DFT results

Calculations on LaYGaSi in Amm2 with r²SCAN yield an electrical resistivity at 300 K of 68.5 μΩ cm.

Calculations on Zn2Ag2Al in I4/mmm with GGA-PBEsol yield an electronic DOS in a window of about ±0.2 eV centered on the Fermi energy of 0.286 states/eV per atom, an isotropic shear modulus μ (Hill approximation) of 28.72 GPa, a Hill-averaged Young's modulus of 78.75 GPa, a stiffness matrix element C11 of 173.7 GPa, a stiffness matrix element C12 of 54.53 GPa and a stiffness matrix element C13 of 82.84 GPa.

With r²SCAN, we obtain for Mo3N2 in R-3m (remark: without LO-TO splitting) a highest Γ-point phonon frequency of 582 cm⁻¹.

Calculations on SiSbSe3 in R-3 with DD-r2SCANH yield a calculated E_gap of 1.11 eV.